Computed values

Ge4Se3Te in Pm by r2SCAN+rVV10 -> directionally averaged hole effective mass (harmonic mean) 0.370 m_e
Na2La2Si3O10 in I4/mmm by GGA-PBEsol -> directionally averaged hole effective mass (harmonic mean) 1.287 m_e